Ag (Fm-3m), Te on Ag's site at the coherent twin boundary on (111) / r2SCAN (VASP) (remark: not checked against measurements) / segregation energy (on the site nearest the fault plane, negative if bound): -0.031 eV
bond cleavage in SiH₃Cl* giving SiH₃* + Cl* on Si-terminated C54-TiSi₂(111) after preadsorption of 15.4 F atoms nm⁻², in-plane cell area 1.36 nm² / harmonic transition-state theory on r2SCAN+rVV10//rev-vdW-DF2 (remark: the same calculation in rev-vdW-DF2 missed its lab check on clean surfaces' barriers; the layer has a lower arrangement that the search missed; the barrier may be too high, as the path starts above the reactants' lowest state; the surface itself rearranges; counts from the reactant's rearranged layer; the top may be too high, as its layer is in a higher form than the reactant's; may include a further rebuilding of the surface) / log10 of the reaction probability per collision from the gas (300 °C, if the layer doesn't block it): -20.2
(010) β-Ga₂O₃ hydroxylated to 5.8 bridging and 5.8 terminal OH/nm², adsorbed product of the step O-GaMe2* + H2O → O-GaMe(OH)* + CH4 (earlier: GaMe3 binds at O-H and loses Me as CH4), 0.73 nm⁻² coverage / r2SCAN on r2SCAN+rVV10 geometries (remark: the product may have lower forms) / shift of the vacuum level by the adsorbate (relative to the adsorbate-free surface): -0.28 eV
4H-SiC, complex of substitutional F on the C site and antisite C on the Si sublattice (F_C–C_Si), 4H polytype, charge +2, spin 1/2, on the hexagonal site of Si and the quasi-cubic site of C, about Cs symmetry, nucleus: C with 1 C at 1.57 Å and 3 Si at 1.92 to 1.97 Å, 1.57 Å from the atom with the most spin / HSE / isotropic ¹³C hyperfine coupling a: -24.1 MHz / axial ¹³C hyperfine coupling b (A∥ = a + 2b): -0.79 MHz / net spin on the atom (in its Voronoi cell): 0.004 electrons / net s spin on the atom (in its PAW sphere): -0.004 electrons / net p spin on the atom (in its PAW sphere): -0.013 electrons